Formula	System	Functional	Remark	Harmonic vibrational wavenumber ν̃ [1/cm]
amorphous InGaZnO₄ surface model (OH coverage = 6.9 nm⁻²)	band of the symmetric Mo-O stretch of O bonded to Ga and Mo (mixed with the Ga-O stretch of O bonded to Ga and Mo; one mode per cell) at the reacting site after the step O-H* + O-MoO2Cl* → (O)2MoO2* + HCl (earlier: MoO2Cl2 binds at O-H and loses Cl as HCl), 1.2 nm² cell	PBEsol	such values missed their lab check in r2SCAN+rVV10; one small patch, and a learned potential made the glass; the product may have lower forms	816
β-Si3N4(0001) with 6.0 NH2 and 6.0 NH per nm²	band of the symmetric N-H stretch of NH2 bonded to Hf (the higher in wavenumber of 2 such; one mode per cell) at the reacting site after the step N-H* + N-Hf(NH2)3* → (N)2Hf(NH2)2* + NH3 (earlier: HfCl4 binds at N-H and loses Cl as HCl, then NH3 replaces the grafted group's Cl with NH2, releasing HCl (three times)), 1.5 nm² cell	rev-vdW-DF2	such values missed their lab check in r2SCAN+rVV10; the product may have lower forms	3398
clean Ir(111)	band of the C-H stretch of CH bonded to two C, Ir and Ru (one mode per cell) at the reacting site after the step Ru(EtCp)2 → C14H17Ru* + H* (Ru(EtCp)2 dissociates at a C-H bond of an ethyl's CH3), 1.0 nm² cell	PBEsol	such values missed their lab check in r2SCAN+rVV10; the product may have lower forms	2351
hydroxylated α-cristobalite SiO₂(101) (single silanols, 4.9 OH/nm²)	band of the bend of OH bonded to Al and Si (one mode per cell) at the reacting site after the step O-SiMe3* + Al2Me6 → O-Al2Me5* + SiMe4 (earlier: SiMe3(NMe2) binds at O-H and loses NMe2 as HNMe2), 1.6 nm² cell	rev-vdW-DF2	such values missed their lab check in r2SCAN+rVV10; the product may have lower forms	1056